Computed values

According to r2SCAN, NbTiBaNaO6 (F-43m) (remark: doubtful) has a harmonic mean of the directional hole effective masses of 1.432 m₀.
According to r2SCAN, ZnLaPO (P4/nmm) (biaxially strained by +1% in the (100) plane, cell otherwise fixed) has a harmonic mean of the directional hole effective masses of 0.442 m₀, a strain energy of 2.039 meV per atom and a mean in-plane stress σ∥ (positive = tensile) of 1.843 GPa.
At the GLLB-SC level, Ge2SbAsTe5 (P3m1) shows a harmonic mean of the directional hole effective masses of 0.047 m₀.
According to r2SCAN, double perovskite InAgCs2Br6 (remark: doubtful) has a harmonic mean of the directional hole effective masses of 0.527 m₀.
At the r²SCAN+rVV10 level, LiSbO2 (P3m1) (at 4 GPa) shows a harmonic mean of the directional hole effective masses of 0.750 m₀.
At the PBE level, wurtzite BAs shows a harmonic mean of the directional hole effective masses of 0.295 m₀.
At the r2SCAN level, BiAg2O3 (Pc) (+3.38% [100]/[010] shear strain) shows a harmonic mean of the directional hole effective masses of 1.228 m₀, a strain energy of 1.058 meV per atom and a shear stress σs of 0.659 GPa.
At the LDA level, SnC3Si (R3m) (under 12 GPa) shows a harmonic mean of the directional hole effective masses of 0.470 m₀.
According to BLYP, K3As5O9 (P31m) has a harmonic mean of the directional hole effective masses of 2.048 m₀.
According to LDA, corundum-type In2O3 (R-3c) (remark: doubtful) has a harmonic mean of the directional hole effective masses of 1.618 m₀.
At the vdW-DF-cx level, ordered Mg0.8Zn0.2O (R-3m) shows a harmonic mean of the directional hole effective masses of 1.171 m₀.
At the LAK level, Ti3CaSr2O9 (P4/mmm) (under 1.5 GPa) (remark: doubtful) shows a harmonic mean of the directional hole effective masses of 1.162 m₀.
At the r²SCAN+D3(BJ) level, GaBP2 (P-4m2) shows a harmonic mean of the directional hole effective masses of 0.244 m₀, a Voigt–Reuss–Hill shear modulus of 89.00 GPa, a Young's modulus (Voigt–Reuss–Hill average) of 215.2 GPa, an elastic constant C11 of 245.7 GPa and an elastic constant C12 of 35.12 GPa.
According to PBE+D3(BJ), ReMnS4 (P-1) (uniaxially strained by -2.25% along [001]) (remark: doubtful) has a harmonic mean of the directional hole effective masses of 1.435 m₀.
At the PBE level, Ta2O5 (Pmm2) (biaxially strained by +3% in the (100) plane) (remark: doubtful) shows a harmonic mean of the directional hole effective masses of 2.104 m₀.
According to RPBE, Al2TaNbS8 (C2) (-1.5% biaxial strain in the (001) plane) (remark: doubtful) has a harmonic mean of the directional hole effective masses of 1.056 m₀.
According to PBE, NbTaO5 (P2/m) (biaxially strained by +1.5% in the (001) plane) (remark: doubtful) has a harmonic mean of the directional hole effective masses of 5.896 m₀.
At the r2SCAN level, Cd7SeSTe5 (Cm) (fixed Hg7SeSTe5 cell) shows a harmonic mean of the directional hole effective masses of 0.218 m₀.
According to PBE, ordered Sn0.2Si0.8C (R3m) has a harmonic mean of the directional hole effective masses of 0.593 m₀.
According to LDA, SiH (P-3m1) (biaxially strained by -1% in the (0001) plane) has a harmonic mean of the directional hole effective masses of 0.281 m₀, a strain energy of 1.645 meV per atom and a mean in-plane stress σ∥ (positive = tensile) of -1.530 GPa.
At the r2SCAN level, Zr2N2O (I4/mmm) (remark: doubtful) shows a harmonic mean of the directional hole effective masses of 0.745 m₀.
According to GLLB-SC, Al2O3 (R3m) (uniaxially strained by -1.2% along [0001]) has a harmonic mean of the directional hole effective masses of 0.857 m₀.
According to PBEsol, SbTaO4 (Cmmm) (remark: doubtful) has a harmonic mean of the directional hole effective masses of 1.458 m₀.
According to PBEsol, PbGe2SiO8 (P2) (remark: doubtful) has a harmonic mean of the directional hole effective masses of 2.226 m₀.
According to PBE, α-NaS (+3% [11-20] uniaxial strain, lateral dimensions fixed) has a harmonic mean of the directional hole effective masses of 1.027 m₀.
At the PBE level, a sheet of GaTe shows a harmonic mean of the directional hole effective masses of 2.021 m₀.
According to GLLB-SC, ordered Cd0.75Zn0.25Te (Cm) has a harmonic mean of the directional hole effective masses of 0.240 m₀.
At the r2SCAN level, rhombohedral AlLaO3 (R-3c) (remark: doubtful) shows a harmonic mean of the directional hole effective masses of 1.642 m₀.
At the r2SCAN level, TiZnLi2O4 (P-6m2) (remark: doubtful) shows a harmonic mean of the directional hole effective masses of 0.976 m₀.
At the LDA level, ordered Cd0.25Zn0.75O (Cm) (remark: doubtful: the gap is so narrow that the bands may be inverted) shows a harmonic mean of the directional hole effective masses of 0.211 m₀.
At the PBEsol level, GaIn5P6 (P3m1) (uniaxially strained by -0.75% along [0001]) shows a harmonic mean of the directional hole effective masses of 0.158 m₀, a strain energy of 0.505 meV per atom and a stress along the uniaxial loading direction (positive for tension) of -0.854 GPa.
According to PBE+U, K2TaSbO6 (Fm-3m) (remark: doubtful) has a harmonic mean of the directional hole effective masses of 1.431 m₀.